{"formula": "fluorinated monoclinic HfO2(-111), with 18.3 F per nm²", "case": "one impact of a neutral 25 eV Ar atom, incident at 75° from the normal, on a line that passes 0.66 Å from F 1.8 Å above the top and 1.29 Å from F 1.0 Å above the top, slab at 0 K, depths below the host's highest atom, negative above it", "xc": "r2SCAN molecular dynamics", "remark": "one trajectory, not a mean", "slab kinetic energy at 36.7 fs [eV]": 0.02, "slab kinetic energy at 42.7 fs [eV]": 0.04, "slab kinetic energy at 60.5 fs [eV]": 0.04, "slab kinetic energy at 75 fs [eV]": 2.07, "slab kinetic energy at 102.9 fs [eV]": 6.17, "slab kinetic energy at 125.6 fs [eV]": 3.33}
{"formula": "4H-SiC", "case": "arsenic–boron defect pair (AsSi–BC), 4H polytype, charge +1, spin 1/2, on the quasi-cubic site of C and the quasi-cubic site of Si, about C1 symmetry, nucleus: As with 3 C at 1.93 Å and 1 B at 1.94 Å, part of the defect, 1.94 Å from the atom with the most spin", "xc": "HSE", "remark": "probably depends on the cell's size; the isotropic part lacks core polarization; in a test radical the isotropic part was over 25% off the all-electron value", "A_iso(⁷⁵As) [MHz]": -46.7, "⁷⁵As anisotropic hyperfine constant b (A∥ = a + 2b) [MHz]": -1.47}
{"formula": "Ta(CO)2* → Ta(CO)* + CO* on the N-terminated ε-TaN(10-11) surface", "xc": "harmonic transition-state theory on RPBE//rev-vdW-DF2", "remark": "a lower minimum than the products' lies just after the saddle", "log10 of the reverse rate coefficient in s⁻¹ per surface site at 300 °C, for unit coverages of the reacting species": 13.1}
{"formula": "m-ZrO2", "case": "carbon–magnesium defect pair (CO–MgZr), charge -1, spin 1/2, on the O site with 3 Zr at a mean 2.09 Å, about C1 symmetry, nucleus: O with 4 Zr at 2.05 to 2.28 Å, 2.59 Å from the atom with the most spin", "xc": "PBEsol on HSE06 geometries", "remark": "this charge is never the stable one", "isotropic hyperfine interaction with the oxygen-17 nucleus [MHz]": -11.4, "A_dip(¹⁷O) (A∥ = A_iso + 2A_dip) [MHz]": -3.33, "oxygen-17 quadrupole coupling constant (QCC) [MHz]": -1.03, "local spin population from Voronoi analysis [electrons]": 0.023}
{"formula": "HfZrO4", "sg": "No. 7", "case": "nitrogen–nitrogen defect pair (NO–NO), polar orthorhombic phase, Hf and Zr in alternate (001) planes, charge -1, spin 1/2, on the O site with 2 Hf and 1 Zr at a mean 2.11 Å and the O site with 2 Hf and 2 Zr at a mean 2.19 Å, about C1 symmetry, nucleus: Hf with 6 O at 2.04 to 2.25 Å and 1 N at 2.17 Å, 2.17 Å from the atom with the most spin", "xc": "DD-PBE0 on HSE06 geometries", "remark": "this charge is never the stable one; the isotropic part lacks core polarization", "A_iso(¹⁷⁷Hf) [MHz]": -18.0, "¹⁷⁷Hf anisotropic hyperfine parameter b (A∥ = a + 2b) [MHz]": -0.63}
{"formula": "rutile (TiO2)", "case": "osmium dopant on a titanium site (OsTi), charge +2, spin 1, about C2h symmetry, nucleus: O with 1 Os at 1.90 Å and 2 Ti at 2.07 Å, 1.9 Å from the atom with the most spin, mean of 2 alike", "xc": "HSE", "smallest-magnitude principal value of the ¹⁷O hyperfine tensor [MHz]": 4.16, "¹⁷O A-tensor eigenvalue of intermediate magnitude [MHz]": 6.24, "¹⁷O principal hyperfine coupling constant (largest in magnitude) [MHz]": -12.6, "core-polarisation term of the isotropic ¹⁷O HFCC [MHz]": 3.37}
{"formula": "AlN with dual cation substitution by Sr (12.5%) and Ti (12.5%) in the layered-hexagonal (h-BN-type) phase, layers held planar", "case": "0 GPa, Al36Sr6Ti6N48 quasirandom supercell, single configuration", "xc": "HSE06 on r2SCAN+rVV10 geometries", "remark": "not checked against measurements", "energy difference from the wurtzite phase, E − E_wurtzite [meV per formula unit]": 211.1}
{"formula": "[Mn(C3H3O4)(H2O)4]⁺ in aqueous solution", "case": "octahedral, sextet, ligand bound by 2 carboxyl O, protonated at carboxyl O; ligand, in any protonation state: malonate", "xc": "ωB97M-V/SMD//B3LYP-D4 with no outer waters", "HOMO energy [eV]": -9.335, "E(LUMO) (may correspond to a diffuse state) [eV]": 0.425, "continuum solvation energy [kJ mol⁻¹]": -403.8, "μ about the COM [D]": 19.23}
{"formula": "C on O's site with added H near the interface of amorphous Al2O3 on amorphous InGaZnO4", "case": "3.5 Å into the amorphous InGaZnO4 from interface 2", "xc": "r²SCAN", "remark": "one site in one model; a nearby site is lower; a lower state of another sort isn't counted; includes a wider rearrangement of the stack; an unsure charge correction; not checked against measurements", "Eb(H) at constant q = +4 (vs. free H atom, Eb > 0 means bound) [eV]": 1.14}
{"formula": "amorphous mixed oxide of indium, gallium and zinc in the atomic proportions 1:1:4", "case": "Zn atom (bonded to 4 O; 3.85 Å from the defect) at interstitial H (charge -1; as a hydroxyl; nearest metals Zn at 2.5 Å, Zn at 2.5 Å, Zn at 2.5 Å, Zn at 2.8 Å and Ga at 3.2 Å)", "xc": "r²SCAN", "remark": "not checked against measurements; a learned potential made the glass; it may ionize in a larger cell; metals trap two of the electrons, and in HSE06 such forms are almost never as stable as charge +1; without the cell's charged background, about 0.2 eV higher per unit of positive charge; with the core hole its sign may differ", "Zn 1s BE shift (initial state only) vs. mean Zn BE of the defect-free film [eV]": 0.31, "Zn 1s binding energy shift in the initial-state approximation, relative to the same atom without the defect [eV]": 0.11}
{"formula": "amorphous mixed oxide of indium, gallium and zinc in the atomic proportions 2:1:3", "case": "In atom (bonded to 5 O; to 6 O without the defect; 2.57 Å from the defect) at an O vacancy holding two H (charge 0; as two H on metals; the missing O was bonded to 3 In and 1 Zn; nearest metals In at 2.0 Å, In at 2.1 Å, Zn at 2.5 Å, In at 2.6 Å and Zn at 3.2 Å)", "xc": "HSE06 on r2SCAN geometries", "remark": "such values missed their lab check, which had only other elements; a learned potential made the glass", "quadrupole coupling constant C_Q of ¹¹⁵In [MHz]": -272}
{"formula": "amorphous indium gallium oxide with an atomic In:Ga ratio of 1:5", "case": "O atom (bonded to 3 Ga; 3.52 Å from the defect) at an O vacancy (charge 0; the missing O was bonded to 1 In and 2 Ga; nearest metals In at 1.8 Å, Ga at 1.8 Å, Ga at 3.0 Å, Ga at 3.1 Å and Ga at 3.5 Å)", "xc": "HSE06 on r2SCAN geometries", "remark": "such values missed their lab check; a learned potential made the glass", "¹⁷O C_Q [MHz]": 6.00}
{"formula": "amorphous mixed oxide of indium, gallium and zinc in the atomic proportions 4:2:3", "case": "O atom (neighbours In at 2.08 Å (which has 5 O), Zn at 2.17 Å (4 O), In at 2.17 Å (5 O), In at 2.23 Å (6 O); 2.51 Å from the defect) at an O vacancy (charge 0; the missing O was bonded to 1 In, 1 Ga and 2 Zn; nearest metals Ga at 1.5 Å, Zn at 1.7 Å, Zn at 2.1 Å, In at 2.4 Å and Zn at 3.4 Å), 1 eV broadening, energies calibrated against the measured ZnO peak", "xc": "r2SCAN with a full core hole", "remark": "not checked against measurements; a learned potential made the glass", "O K-edge σ_abs at peak 1 of 4 [Mb]": 1.18, "σ_abs at O K-edge peak 2 of 4 [Mb]": 0.56, "oxygen K-edge X-ray absorption cross section at peak 3 of 4 [Mb]": 0.61, "σ_peak (O K-edge, peak 4 of 4) [Mb]": 0.61}
{"formula": "uncoated RuO2(110) substrate", "case": "ordered monolayer of the thiol C12H26S (R-SH → RS* + H*, R = dodecyl, H* on a surface anion), 3.4 molecules/nm², 2 per cell", "xc": "rev-vdW-DF2", "remark": "this kind of calculation missed its lab check; r2SCAN+rVV10's magnetism here may be an artefact; such changes were mostly too negative; without spin, though the layer may be magnetic", "work function shift ΔΦ on coating [eV]": -0.89}
{"formula": "beta-Ga2O3", "sg": "C2/m", "case": "Li on Ga's site next to N on O's site, charge 0, spin 1/2, on the O site with 3 Ga at a mean 1.91 Å and the Ga site with 6 O at a mean 2.00 Å, about C1 symmetry", "xc": "DD-PBE0 on HSE06 geometries", "sum of Ga atomic spin populations [electrons]": 0.00, "sum of Li atomic spin populations [electrons]": 0.00, "sum of N atomic spin populations [electrons]": 0.72, "sum of O atomic spin populations [electrons]": 0.27}
{"formula": "free-standing (-111) slab of monoclinic (P21/c) Hf0.5Zr0.5O2 with 6 cation layers", "case": "Hf–Zr alternating planes, no adsorbates, 2 Sm_Hf + 1 V_O / 44 Å², dopants in the outermost cation layer", "xc": "one-shot HSE06 on r2SCAN+rVV10 orbitals and geometries", "remark": "the same calculation in r2SCAN+rVV10 missed its lab check", "ΔE_seg from the slab center, negative if favorable [eV per Sm]": -1.226}
{"formula": "reaction Rh(MeCp)(chd)* → Rh(cyclo[C(CH2)CHCHCHCH])(chd)* + H* on Rh(211) precovered with 1.7 (MeCp) per nm²", "case": "1.78 nm² cell, chd: 1,3-cyclohexadiene", "xc": "rev-vdW-DF2", "remark": "the layer has a lower arrangement that the search missed", "carbon-hydrogen distance in the activated complex (bond being broken) [Å]": 1.48, "absolute value of the transition-state imaginary frequency, frozen slab [cm^-1]": 961, "q_Bader(ads) at the TS [e]": -0.07, "zero-point energy contribution to the forward activation barrier [eV]": -0.18}
{"formula": "bare bixbyite In2O3(111)", "case": "Cl atom (bonded to O of the surface) of reacted Cl2 (split into Cl (on O) and Cl (on In)), coverage 0.56 per nm²", "xc": "PBEsol ΔSCF on r2SCAN+rVV10 geometries", "remark": "its lab check passed, but had no case like this; other products may be lower; less sure, as electrons probably drifted into a level that the hole pulls down", "Cl 2p3/2 binding energy (referenced to the vacuum level of the adsorbate-free surface, calibrated to one measured line) [eV]": 205.36}
{"formula": "an O vacancy in amorphous Ga-Sn oxide (Ga:Sn = 1:1)", "case": "12 sampled sites that can trap electrons, Fermi level at the conduction band minimum", "xc": "DD-PBE0", "remark": "a learned potential made the glass; not checked against measurements", "percentage of sites whose stable charge state is 0 [%]": 75, "percentage of sites whose stable charge state is +2 [%]": 25}
{"formula": "the reaction O3* → O2* + O* on Ru(0001) precovered with 2.9 PF3 per nm²", "case": "1.02 nm² cell", "xc": "harmonic transition-state theory on rev-vdW-DF2", "remark": "this method missed its lab check on clean surfaces' barriers; an adsorbed state may be short-lived; no saddle was found on the path", "log10 of the reverse rate coefficient in s⁻¹ per surface site at 300 °C, for unit coverages of the reacting species": -40.7}
{"formula": "NiAl (CsCl prototype), Σ5 (210)[001] symmetric tilt GB, W on Ni site", "case": "0.73 nm² per solute atom", "xc": "r²SCAN", "remark": "not checked against measurements; the host has moments that may be an artifact", "ΔW_sep per solute atom (Rice-Wang), solute at the most stable site of either fracture surface, negative for embrittlement [eV]": -0.21, "change in ideal work of separation per area, solute in its most stable free-surface site on either side [J m⁻²]": -0.05, "ΔE_seg,surf vs substitutional site in bulk NiAl, most stable site on either fracture surface, negative if bound [eV]": -0.57}
{"formula": "rhombohedral Pb2ZrTiO6", "sg": "No. 160", "case": "gold dopant on a zirconium site (AuZr), dopant-favourable growth limit, (Δμ_Au, Δμ_Zr) = (0, -9.04) eV with respect to the elements", "xc": "r2SCAN with HSE06 band edges + a polaron self-interaction correction", "remark": "not checked against measurements", "charge-state -2 formation energy (EF at the VB maximum) [eV]": 5.41}
{"formula": "α-cristobalite SiO2(101) with 4.9 single silanols per nm²", "case": "band of the O-H stretch of OH bonded to Ru (one mode per cell) at the reacting site after the step O-Ru(C5H5)* + H2O → O-Ru(OH)* + CpH (earlier: RuCp2 binds at O-H and loses Cp as CpH), 1.6 nm² cell", "xc": "r2SCAN+rVV10", "remark": "the product may have lower forms", "mean length of the bonds involved in the stretch [Å]": 0.966, "Cartesian harmonic force constant k coupling the two atoms along their bond [eV/Å²]": 47.8}
{"formula": "parallel bilayer of Sb2Te3 midway between AbCaB CaBcA and AbCaB AbCaB stacking", "case": "site order: bottom to top, uppercase = anion", "xc": "rev-vdW-DF2", "remark": "not checked against measurements; sensitive to the choice of valence shells", "energy relative to AbCaB CaBcA stacking [meV per unit cell]": 61.05, "vertical separation between the closest atomic planes of neighboring layers [Å]": 3.075}
{"formula": "O vacancy with added 2 F near the interface of SiO2 on the polar faces of 4H-SiC", "case": "2.6 Å into the a-SiO2 from interface 1, (0001) Si face of 4H-SiC in contact with SiO2", "xc": "HSE", "remark": "one site in one model; not checked against measurements", "Eb relative to 2 free F atoms (positive if bound), at fixed charge q = 0 [eV]": 10.08, "binding energy (positive if bound) relative to 2 free F atoms (Fermi level at the VBM of 4H-SiC) [eV]": 8.81, "binding energy (positive if bound) relative to 2 free F atoms (Fermi level at mid-gap of 4H-SiC) [eV]": 10.08, "binding energy (positive if bound) relative to 2 free F atoms (Fermi level at the CBM of 4H-SiC) [eV]": 10.08}
{"formula": "gaseous In(NEtMe)2", "case": "name: bis(ethylmethylamido)indium", "xc": "binary-encounter-Bethe (BEB) theory on G0W0 levels//ωB97X-D3(BJ)", "remark": "not checked against measurements", "electron-impact total ionization cross section (TICS) at 8 eV [Å²]": 0.200, "electron-impact total ionization cross section (TICS) at 10 eV [Å²]": 1.26, "electron-impact total ionization cross section (TICS) at 12 eV [Å²]": 2.43, "electron-impact total ionization cross section (TICS) at 15 eV [Å²]": 5.35, "electron-impact total ionization cross section (TICS) at 20 eV [Å²]": 11.5, "electron-impact total ionization cross section (TICS) at 30 eV [Å²]": 20.2}
{"formula": "Zn2SnO4 (P4122) with Mo on 12.5% of the Sn sites (1.5×10²¹ cm⁻³)", "case": "periodic array of neutral dopants, at the undoped r2SCAN lattice, no spin-orbit coupling", "xc": "TASK on r2SCAN geometries", "remark": "not checked against measurements", "band centre of the majority-spin Mo d states in the conduction band above the VBM [eV]": 6.22, "onset of the majority-spin Mo d-derived states in the conduction band above the VBM [eV]": 5.86, "top of the Mo d level for majority spin inside the conduction band, VBM-referenced [eV]": 6.69, "occupation of the majority-spin Mo d level in the conduction band [%]": 0.0, "PDOS weight on Mo of the majority-spin Mo-d conduction-band level [%]": 37}
{"formula": "amorphous mixed oxide of indium, gallium and zinc in the atomic proportions 5:1:6", "case": "O atom (bonded to 3 In at 2.06 to 2.11 Å), non-defective cell, melt-quench realization 6", "xc": "HSE06 on r2SCAN geometries", "remark": "such values missed their lab check; a learned potential made the glass", "¹⁷O C_Q [MHz]": 5.15}
{"formula": "wurtzite GaN", "sg": "No. 186", "case": "germanium–lithium defect pair (GeGa–LiGa), charge +1, spin 1, about C1 symmetry, nucleus: Ga with 4 N at 1.92 to 1.95 Å, 3.88 Å from the atom with the most spin", "xc": "DD-PBE0 on HSE06 geometries", "e²qQ/h for ⁶⁹Ga [MHz]": 12.9, "local spin population from Voronoi analysis [electrons]": -0.006}
{"formula": "gaseous c-C6H12", "case": "name: cyclohexane", "xc": "binary-encounter-Bethe (BEB) theory on G0W0 levels//ωB97X-D3(BJ)", "remark": "not checked against measurements", "Maxwellian-averaged ionization rate coefficient at an electron temperature of 2 eV [m³/s]": 2.8e-16, "Maxwellian-averaged ionization rate coefficient at an electron temperature of 3 eV [m³/s]": 2.8e-15, "Maxwellian-averaged ionization rate coefficient at an electron temperature of 5 eV [m³/s]": 2e-14, "Maxwellian-averaged ionization rate coefficient at an electron temperature of 10 eV [m³/s]": 1.1e-13}
{"formula": "luzonite Ga3AlAs4", "case": "platinum dopant on a gallium site (PtGa), ordered alloy", "xc": "DD-RSH-CAM", "remark": "spin-orbit coupling matters here, and is left out; less sure for a partly filled d or f shell", "ε(1+/0) − Ev [eV]": 0.33, "Ec − ε(1+/0) [eV]": 1.56, "ε(0/1-) − Ev [eV]": 0.83, "Ec − ε(0/1-) [eV]": 1.06, "ε(1-/2-) − Ev [eV]": 1.35, "Ec − ε(1-/2-) [eV]": 0.54}
{"formula": "neutral Si–O bond hydrolysis in SiF3–OSi(OH)3 (SiO2 cluster model) in water", "case": "1 extra explicit H2O, pure water with no added etchant, stepwise via adduct", "xc": "LC-ωPBE-D3(BJ)/SMD//B3LYP-D4", "remark": "this method missed its lab check; the change with temperature is unreliable; the vibrations don't confirm a saddle", "log10 of the Eyring rate constant per bond (s⁻¹) in pure water at 80 °C": 4.2, "log10 of the Eyring rate constant per bond (s⁻¹) in pure water at 160 °C": 4.3}